Formula, Space group, System, Functional, Remark, Result, measured
wurtzite InAs, P63mc, -, DFT-PBE, doubtful, G_Hill 23.63 GPa; modulus of elasticity (Hill average) 60.98 GPa; elastic stiffness coefficient c11 82.34 GPa; elastic stiffness coefficient c12 36.68 GPa; elastic stiffness coefficient c13 25.24 GPa; elastic stiffness coefficient c33 97.25 GPa, "InAs (F-43m): shear modulus 30.5 GPa (isotropic average), Young's modulus 74 GPa"
AsVSe4, P-6m2, -, PBE+D3(BJ), -, ρ_calc 5.854 g/cc; mean distance to the closest neighbouring atom 2.575 angstrom; a 3.355 angstrom; c 12.85 angstrom; average distance from the As site to its 6 nearest neighbors 2.648 angstrom, -
Zn2SeTe, Pm, Pm order with 44% unlike pairs, Stillinger-Weber (force field), -, energy measured from that of the Pm ordering with an unlike-pair fraction of 56% 5.895 meV per atom, -
rhombohedral BiFeO3, R3c, -, DFT-PBE, -, a 5.629 angstrom; c 14.03 angstrom; ρ_calc 8.095 g/cc; mean distance to the closest neighbouring atom 2.033 angstrom, "a = 5.58, c = 13.867 Å (rhombohedrally distorted perovskite, bulk, hexagonal axes), density 8.33 g/cm³ (rhombohedral R3c, powder, X-ray density, XRD Rietveld)"
InBPSb, R3m, -, DFT-PBEsol, -, elastic stiffness coefficient c13 36.46 GPa; elastic stiffness coefficient c33 183.6 GPa; elastic stiffness coefficient c44 36.84 GPa; Voigt-Reuss-Hill Poisson ratio ν_VRH 0.249; H_V (empirical estimate) 6.983 GPa; polycrystalline longitudinal sound velocity 5.082 km s⁻¹, -
WCrB8, C2/m, +3.6% biaxial strain in the (001) plane, MACE-MPA-0 (machine-learned potential), -, V/N 9 Å³ per atom, -
Ni2Al3, P-3m1, on the lattice of Pt2Al3, PET-OMat-S (machine-learned potential), -, wavenumber of the lowest-lying optical phonon at the Brillouin zone centre (negative if imaginary) 140.5 1/cm, -
V2RuFe, P4/mmm, -, DFT-PBE, -, density of states N(E) averaged over approximately E_F ± 0.2 eV 1.189 states/eV per atom; degree of spin polarisation around E_F 43.49 %; maximum atom-resolved spin moment 1.374 Bohr magnetons, -
WS2, -, sheet, DFT-PBE, -, mean 2D Young's modulus 144.8 N/m, -
K2NiF4-type Sr2HfO4, -, at 4 GPa, DFT-PBE, without LO-TO splitting, ω_max(Γ) 629 1/cm, -
ScPb2TaO6, C2/m, -, PET-OMat-S (machine-learned potential), -, wavenumber of the lowest-lying optical phonon at the Brillouin zone centre (negative if imaginary) -46.63 1/cm, -
GaScO3, R-3, -, SevenNet-0 (machine-learned potential), -, V/N 11 Å³ per atom, -
NbCrN2, P-6m2, -, PET-OMat-S (machine-learned potential), -, V/N 10 Å³ per atom, -
TiPd6Ge3Si3, P3m1, -, RPBE, not the ground state, density of states N(E) averaged over approximately E_F ± 0.4 eV 0.523 states/eV per atom; degree of spin polarisation around E_F 10.83 %; maximum atom-resolved spin moment 0.742 Bohr magnetons, -
RhCo2Ni, Pmm2, -, PET-OMat-S (machine-learned potential), -, bulk modulus K 155 GPa, -
YbTlSSe, R3m, -, DFT-r2SCAN, doubtful: it includes the strain energy of another functional's geometry, formation energy from the elements -1.3 eV per atom, -